## tetragonal Bi2SmO4I (P4/mmm, tetragonal)
r2SCAN meta-GGA results
remark: 4f levels left out
hydrostatic pressure coefficient of the energy gap: 99.0 meV/GPa
computed band gap volume deformation potential: -6.33 eV
computed hydrostatic deformation potential of the lowest direct gap (dE/d ln V): -6.98 eV
bulk modulus B: 63.9 GPa

## orthorhombic LaSi2P6 (Cmc2_1, orthorhombic)
r2SCAN meta-GGA results
hydrostatic pressure coefficient of the energy gap: -28.6 meV/GPa
computed band gap volume deformation potential: 1.85 eV
computed hydrostatic deformation potential of the lowest direct gap (dE/d ln V): 1.81 eV
bulk modulus B: 64.7 GPa

## orthorhombic zinc oxide (Pbca, orthorhombic)
r2SCAN meta-GGA results
hydrostatic pressure coefficient of the energy gap: 12.4 meV/GPa
computed band gap volume deformation potential: -1.62 eV
computed hydrostatic deformation potential of the lowest direct gap (dE/d ln V): -1.62 eV
bulk modulus B: 131 GPa
expt.: ZnO (P63mc): bulk modulus 139.9 GPa (ultrasonics); ZnO (wurtzite, P63mc): pressure slope of the gap 24.7 meV/GPa (6 K, A valence band)

## tetragonal WNb2O6 (P4_2/mnm, tetragonal)
r2SCAN+U results
hydrostatic pressure coefficient of the energy gap: 2.8 meV/GPa
computed band gap volume deformation potential: -0.67 eV
computed hydrostatic deformation potential of the lowest direct gap (dE/d ln V): -1.22 eV
logarithmic derivative of the magnetic moment with respect to volume: 0.49
bulk modulus B: 242 GPa